Computed values

InGaZnO₄ (amorphous), O atom (neighbours Ga at 1.86 Å (which has 5 O), In at 2.09 Å (5 O), In at 2.12 Å (5 O); 3.39 Å from the defect) at an O vacancy holding one H (charge -1; as H on metal; the missing O was bonded to 3 In and 1 Zn; nearest metals Zn at 1.6 Å, In at 2.0 Å, In at 2.3 Å, In at 2.5 Å and Ga at 3.6 Å) by DFT (r2SCAN) (remark: such values missed their lab check; a learned potential made the glass; metals trap two of the electrons, and in HSE06 such forms are almost never as stable as charge +1; the sign means little, as η is near 1) -> quadrupole coupling C_Q of ¹⁷O -3.78 MHz, field-gradient asymmetry η 1